Calculated properties

crystal, system, functional, remark, interatomic Cl-Sn distance in the activated complex (bond made by the reaction) [angstrom], interatomic Si-F distance in the activated complex (bond made by the reaction) [angstrom], Si-Cl separation at the saddle point (bond broken in the reaction) [angstrom], F-Sn separation at the saddle point (bond broken in the reaction) [angstrom], lower-bound estimate of the imaginary harmonic frequency at the transition state [cm^-1]
fluorinated (110) face of rutile-phase SnO2 carrying 9.3 fluorine atoms per square nanometer, "ligand transfer F* + SiCl4 → Cl* + SiFCl3, which hands Cl to a top Sn atom (originally bonded to 5 O and 1 F), 1.29 nm² surface cell", r²SCAN+rVV10, sensitive to the slab's thickness, 2.70, 1.84, 2.22, 2.16, 51
SnF4(001) surface, "ligand transfer F* + SiHCl(CH3)2 → Cl* + SiHF(CH3)2, which hands Cl to a top Sn atom (originally bonded to 6 F), 1.65 nm² surface cell", r²SCAN+rVV10, -, 2.38, 2.42, 2.55, 2.03, 195